Within r2SCAN+D3(BJ), the neutral In vacancy in Zr₆RuIn (space group #148) (calculated in a cell of 32 atoms) is found to have a density of electronic states g(E) within roughly 0.4 eV on either side of the Fermi level of 0.951 states/eV per atom. Within optB88-vdW, BaAl2Ge2 (space group Fmmm) is found to have a density of electronic states g(E) within roughly 0.4 eV on either side of the Fermi level of 0.242 states/eV per atom. Within DFT-PBEsol, neutral antisite Ni on the Mo sublattice (6-fold site) in Mo₉NiSi₆ (space group #5) (calculated in a cell of 32 atoms) is found to have a density of electronic states g(E) within roughly 0.4 eV on either side of the Fermi level of 0.583 states/eV per atom. Mg substituting for Ti in C15 TiCo2 (space group Fd-3m) (1 in 8) was studied in DFT (r2SCAN), where its density of electronic states g(E) within roughly 0.4 eV on either side of the Fermi level equals 1.315 states/eV per atom. P on the S site (site 3 of 3) in TaW₂S₅Se (space group #8) (5% P-doped) was studied in HSE12s, where its density of electronic states g(E) within roughly 0.4 eV on either side of the Fermi level equals 0.326 states/eV per atom. TiW₃ (space group #166) was studied in r2SCAN+SOC, where its density of electronic states g(E) within roughly 0.4 eV on either side of the Fermi level equals 0.787 states/eV per atom. Pt4AuSn (space group P21/m) was studied in DFT (r2SCAN), where its density of electronic states g(E) within roughly 0.4 eV on either side of the Fermi level equals 0.522 states/eV per atom. Within DFT (r2SCAN), Sb on the Sc site in rock-salt scandium(III) nitride (space group #225) (substituted fraction x = 1/16) is found to have a density of electronic states g(E) within roughly 0.4 eV on either side of the Fermi level of 0.171 states/eV per atom. Cd substituting for Zn in Ti2ZnSb3 (space group P-4m2) (1 in 4) was studied in HISS, where its density of electronic states g(E) within roughly 0.4 eV on either side of the Fermi level equals 0.444 states/eV per atom. La on the Mo site in Cr3Si-type Mo₃Sn (8.33% La-doped) was studied in hybrid DFT (HSE06), where its density of electronic states g(E) within roughly 0.4 eV on either side of the Fermi level equals 0.440 states/eV per atom. Neutral antisite Pt on the As sublattice in Pt₅TlAs (space group #123) (calculated in a cell of 28 atoms) was studied in MGGAC, where its density of electronic states g(E) within roughly 0.4 eV on either side of the Fermi level equals 0.504 states/eV per atom. Within DFT (LDA), MoMnCo₂ (space group #123) is found to have a density of electronic states g(E) within roughly 0.4 eV on either side of the Fermi level of 0.987 states/eV per atom, a spin polarization near the Fermi level of 0.46 % and a maximum local spin moment of 1.074 μ_B.